First-principles data

Task: estimate the PBEsol result for As$_3$BiGaIn$_3$ (R3m) (remark: doubtful; metallic, and in good metals electrons carry most of the heat; the lattice part leaves out scattering by electrons, so may be too high).
Answer: κ$_L$ (⊥ c, 300 K) 9.994 W m-1 K-1

Task: estimate the HSE06 result for Cu3InC (Pm-3m).
Answer: ΔH$_f$ 0.43 eV per atom

Q: What does MGGAC give for CaLaPdZn$_2$ (Imm2) (+2.4% biaxial strain in the (100) plane)?
A: The D(E) averaged from about 0.2 eV below to about 0.2 eV above E$_F$ is 0.710 states/eV per atom.

Task: estimate the AM05 result for ordered Mg$_{0.4}$Cd$_{0.6}$S (R3m) (+1.5% biaxial strain in the (0001) plane).
Answer: E$_{strain}$ 3.349 meV atom⁻¹ and average in-plane stress (tensile positive) 1.444 GPa